First-principles data

DFT-r2SCAN run on In-Ga-Zn oxide (amorphous, 2:1:2 metal atomic ratio), O atom (bonded to 4 In at 2.20 to 2.36 Å), defect-free, quenched sample 3 (remark: such values missed their lab check; a learned potential made the glass) finished: ¹⁷O quadrupolar coupling constant C_Q = -2.45 MHz, electric field gradient asymmetry parameter = 0.45
DFT-r2SCAN run on low-density amorphous structure of InGaZnO4 at 4.75 grams per cubic centimetre, O atom (bonded to 2 In and 1 Zn; 3.28 Å from the defect) at an O vacancy (charge 0; the missing O was bonded to 2 In and 1 Ga; nearest metals Ga at 1.4 Å, In at 1.7 Å, In at 2.3 Å, Ga at 3.3 Å and Zn at 3.8 Å) (remark: such values missed their lab check; a learned potential made the glass) finished: ¹⁷O quadrupolar coupling constant C_Q = 5.61 MHz, electric field gradient asymmetry parameter = 0.41